{"formula": "amorphous HfO2 with 6.7 OH per nm², then modified (added HF: 1.7 per nm²)", "case": "recoil ejection of HfF(OH) from the surface, kick along the outward normal to the group HfF(OH) as a whole, which has 4 Hf-O bonds to the surface and whose Hf lies 2.06 Å below the highest atom, 1.19 nm² cell at 0 K", "xc": "HSE06 on r2SCAN geometries", "remark": "not checked against measurements; a learned potential made the glass", "unrelaxed binding energy of HfF(OH) (cost of removal as a neutral unit, all atoms fixed) [eV]": 15.88}
{"formula": "β-Si3N4(0001) with 6.0 NH2 and 6.0 NH per nm², then modified (NH2 replaced by F: 0.7 per nm²)", "case": "recoil ejection of SiF from the surface, kick along the outward normal to the group SiF as a whole, which has 3 Si-N bonds to the surface and whose Si lies 2.32 Å below the highest atom, 1.50 nm² cell at 0 K", "xc": "r2SCAN", "remark": "not checked against measurements", "unrelaxed binding energy of SiF (cost of removal as a neutral unit, all atoms fixed) [eV]": 13.16}
{"formula": "initially bare Ge(100), with buckled dimers (p(2×2)), then modified (added Cl: 4.7 per nm²)", "case": "recoil ejection of Cl from the surface, kick along the outward normal to the Cl atom, which has 1 Cl-Ge bond to the surface and is outermost, 1.28 nm² cell at 0 K", "xc": "PBEsol on r2SCAN geometries", "remark": "the same calculation in r2SCAN missed its lab check on differences between elements' cohesive energies", "single-point removal energy of neutral Cl with no geometry optimization [eV]": 3.79}
{"formula": "α-cristobalite SiO₂(101), Si–H coverage 4.9 nm⁻²", "case": "recoil ejection of Si from the surface, kick along the outward normal to the Si atom, which has 4 Si-O bonds to the surface and lies 2.36 Å below the highest atom, 1.63 nm² cell at 0 K", "xc": "r2SCAN", "remark": "not checked against measurements", "single-point removal energy of neutral Si with no geometry optimization [eV]": 21.51}
{"formula": "Si(110), with one H on each top Si atom, then modified (added HCl: 2.4 per nm²)", "case": "recoil ejection of H from the surface, kick along the outward normal to the H atom, which has 1 H-Si bond to the surface and is outermost, 1.25 nm² cell at 0 K", "xc": "r2SCAN", "remark": "this method missed its lab check on differences between elements' cohesive energies", "single-point removal energy of neutral H with no geometry optimization [eV]": 3.73}
{"formula": "monolayer of MoS2, then modified (added H: 1.4 per nm²)", "case": "recoil ejection of SH from the surface, kick along the outward normal to the group SH as a whole, which has 3 S-Mo bonds to the surface and whose S lies 1.06 Å below the highest atom, 1.40 nm² cell at 0 K", "xc": "r2SCAN", "remark": "not checked against measurements", "unrelaxed binding energy of SH (cost of removal as a neutral unit, all atoms fixed) [eV]": 3.01}
{"formula": "(100) surface of TiN, initially bare, with 8.4 hydrogen atoms added per square nanometer", "case": "recoil ejection of TiH from the surface, kick along the outward normal to the group TiH as a whole, which has 4 Ti-N and 1 Ti-H bonds to the surface and whose Ti lies 2.78 Å below the highest atom, 0.71 nm² cell at 0 K", "xc": "r2SCAN", "remark": "not checked against measurements", "unrelaxed binding energy of TiH (cost of removal as a neutral unit, all atoms fixed) [eV]": 7.80}
{"formula": "hydrogen-terminated Si₀.₅Ge₀.₅ (100)-(2×1) with singly capped dimer atoms, modified by adding 2.4 × 10¹⁴ cm⁻² of HF", "case": "recoil ejection of F from the surface, kick along the outward normal to the F atom, which has 1 F-Si bond to the surface and is outermost, 1.22 nm² cell at 0 K", "xc": "r2SCAN+rVV10 on r2SCAN geometries", "remark": "not checked against measurements", "single-point removal energy of neutral F with no geometry optimization [eV]": 6.74}
{"formula": "Br/Al(110) at a coverage of 4.4 atoms/nm²", "case": "recoil ejection of AlBr from the surface, kick along the outward normal to the group AlBr as a whole with ligands that it shared with its neighbours, which has 7 Al-Al and 1 Br-Al bonds to the surface and whose Al lies 2.40 Å below the highest atom, 0.90 nm² cell at 0 K", "xc": "r2SCAN", "remark": "this method missed its lab check on differences between elements' cohesive energies", "unrelaxed binding energy of AlBr (cost of removal as a neutral unit, all atoms fixed) [eV]": 2.65}
{"formula": "Mo(110), with half a layer of O in threefold hollows (2×1), then modified (added F: 3.6 per nm²)", "case": "recoil ejection of F from the surface, kick along the outward normal to the F atom, which has 3 F-Mo bonds to the surface and is outermost, 1.12 nm² cell at 0 K", "xc": "PBEsol on r2SCAN geometries", "remark": "the same calculation in r2SCAN missed its lab check on differences between elements' cohesive energies", "single-point removal energy of neutral F with no geometry optimization [eV]": 5.26}
{"formula": "bare MgO(100) slab", "case": "recoil ejection of O from the surface, kick 50° from the outward normal at a random open azimuth to the O atom, which has 5 O-Mg bonds to the surface and is outermost, 1.41 nm² cell at 0 K", "xc": "PBEsol on r2SCAN geometries", "remark": "not checked against measurements", "single-point removal energy of neutral O with no geometry optimization [eV]": 9.54}
{"formula": "chlorinated rutile TiO2(110), with 2.6 terminal Cl and 2.6 bridging Cl per nm²", "case": "recoil ejection of TiCl from the surface, kick along the outward normal to the group TiCl as a whole, which has 5 Ti-O bonds to the surface and whose Ti lies 2.21 Å below the highest atom, 1.15 nm² cell at 0 K", "xc": "RPBE on r2SCAN geometries", "remark": "not checked against measurements", "unrelaxed binding energy of TiCl (cost of removal as a neutral unit, all atoms fixed) [eV]": 14.57}